Rb2InBr4Cl (I4mm)
functional: DFT-PBEsol
heat of formation: -1.5 eV/atom